r²SCAN+rVV10 gives Ba4Ga4SnSe12(110) [P-42_1c, #114] (top layer Se, then Ga, Se and Se) an outward relaxation of surface Se atoms relative to the slab center of 0.17 Å.

r²SCAN with HSE06 band edges predicts that a silicon atom occupying a nitrogen lattice site in Mg2PN3 [Cmc2_1, #36] (8b site (0.14, 0.2, 0.55)) has a trap level Et − Ev (0/-) of 2.56 eV and a trap depth Ec − Et (0/-) of 2.51 eV.

r²SCAN with HSE06 band edges gives Mg on Lu's site in scheelite-type LuVO4 [I41/a] (in the growth that favours it most) a formation energy at the VBM for charge state +1 of 1.43 eV and a formation energy at the VBM for charge state -1 of 3.23 eV.

r²SCAN with HSE06 band edges gives a fluorine atom occupying a sulfur lattice site in marcasite FeS2 (in the growth environment that most promotes this defect) a formation energy at the VBM for charge state +1 of 1.27 eV, a formation energy at the VBM for charge state 0 of 2.03 eV, a formation energy at the VBM for charge state -1 of 3.42 eV, a formation energy at the VBM for charge state -2 of 5.67 eV and a formation energy at the VBM for charge state -3 of 8.04 eV.